Calculated properties

Ca3Pa2ZrN6 (C2/m) by r²SCAN → zz component of the Zr electric-field-gradient tensor in its principal axis system 3.93 ×10²¹ V/m², asymmetry parameter of the electric field gradient at Zr 0.01, magnitude of the Zr quadrupole coupling constant 16.7 MHz, max. NQR freq. (Zr) 5.02 MHz
copper oxoselenite-II by r²SCAN+U → dNN(Se–O) 1.69 Å, dNN(Cu–O) 1.93 Å
TbS2 (P4/nmm) by r²SCAN → volume per atom 20 Å^3/atom
Au2In3Sn (R3m) by r²SCAN → average Bader charge of Au -1.08 e, average Bader charge of In 0.56 e, average Bader charge of Sn 0.47 e
Y5NiS4 (C2/m) by r²SCAN → Y 4d partial density of states at the Fermi level per eV per Y atom 0.73, Ni 3d partial density of states at the Fermi level per eV per Ni atom 0.24, S 3p partial density of states at the Fermi level per eV per S atom 0.076
Y4U2O11 (C2) by HSE06 → calculated minimum direct band gap 3.05 eV
La4AuIn3 (P4/mmm) by r²SCAN → total magnetic moment per atom 0.0 μB/atom
YInGa2Br6 (R3) by r²SCAN+rVV10 → dNN(Y–Br) 2.78 Å, dNN(Ga–Br) 3.04 Å, dNN(In–Br) 3.20 Å